CeRhCd2In3 (P-4m2), +3% biaxial strain in the (100) plane
functional: DFT-PBEsol
density of electronic states g(E) within roughly 0.2 eV on either side of the Fermi level: 1.355 states/eV per atom
degree of spin polarisation around E$_{F}$: 57.58 %
maximum local spin moment: 0.553 Bohr magnetons
elastic strain energy: 16.72 meV atom⁻¹
average in-plane normal stress (+ tensile, − compressive): 3.893 GPa

Ba2LaIrO6 (R-3), +2.4% biaxial strain in the (0001) plane, other dimensions held
functional: rSCAN
density of electronic states g(E) within roughly 0.2 eV on either side of the Fermi level: 0.330 states/eV per atom
degree of spin polarisation around E$_{F}$: -99.99 %
maximum local spin moment: 1.207 Bohr magnetons

tetragonal Co$_{2}$Pd (I4/mmm, #139)
functional: DFT-PBEsol
calculated band gap: 0.00 eV

rutile ZnF2 (P42/mnm)
functional: PBEsol+D3(BJ)
calculated minimum vertical band gap: 3.368 eV
expt.: band gap 7.0 eV

hexagonal NbP (niobium monophosphide) (P6$_{3}$/mmc, #194)
functional: DFT-PBEsol
heat of formation: -1.05 eV/atom

monoclinic ZnCdW$_{2}$O$_{8}$ (P2, #3), +0.8% strain applied along the [100] axis
functional: DFT (r2SCAN)
lattice parameter a: 4.894 Å
unit-cell parameter b: 5.833 Å
c-axis lattice parameter: 5.006 Å
mass density: 7.827 g/cm3
nearest-neighbor distance averaged over all atoms: 1.893 Å
d$_{min}$(W–first shell): 1.793 Å

Ga2B3N4P (Imm2)
functional: DFT (r2SCAN)
harmonic average of the effective mass of holes over crystal directions: 0.394 m₀

MoReSe$_{4}$, sheet, under an in-plane biaxial strain of +1%
functional: DFT (r2SCAN)
density of electronic states g(E) within roughly 0.2 eV on either side of the Fermi level: 0.423 states/eV per atom

monoclinic ScTaO$_{4}$ (scandium orthotantalate) (C2/c, #15)
functional: DFT-PBEsol
frequency of the lowest Γ-point optical mode (negative values denote imaginary frequencies): 105.3 1/cm

SnI2, sheet
functional: DFT (LDA)
ionization potential (IP): 6.26 eV

triclinic RbKAs$_{2}$F$_{12}$ (P$\bar{1}$, #2)
functional: AM05
remark: doubtful: it includes the strain energy of another functional's geometry
heat of formation: -2.46 eV/atom

cubic calcium titanium oxide, under 6 GPa pressure
functional: DFT-PBE
remark: without LO-TO splitting
top zone-centre optical mode: 592 1/cm